[HSE06-D3(BJ)//r2SCAN+rVV10 with a CCSD(T) cluster correction] amorphous SiO2 with a surface OH density of 4.1 nm⁻², reaction O-H* + SiH3Me → O-SiH2Me* + H2 (first ligand exchange), A_cell = 1.45 nm² (remark: r2SCAN+rVV10 missed its lab check on barriers; one patch of a glass that a learned potential made): E_a (from the adsorbed state) = 1.86 eV, transition-state energy relative to the separated reactants = 1.30 eV, reverse energy barrier from the product state before desorption = 2.51 eV, effective barrier with desorption included (largest climb from any state to a later one along the reaction path) = 1.86 eV
[HSE06-D3(BJ)//r2SCAN+rVV10] Si(100)-(2×1), with one H on each dimer atom, reaction Si-H* + SiH3(NSi2H6) → Si-SiH3* + disilazane (ligand exchange on a hydrogen-ended surface), 1.18 nm² cell (remark: not checked against measurements): E_a (from the adsorbed state) = 1.51 eV, transition-state energy relative to the separated reactants = 0.87 eV, reverse energy barrier from the product state before desorption = 1.21 eV, effective barrier with desorption included (largest climb from any state to a later one along the reaction path) = 1.51 eV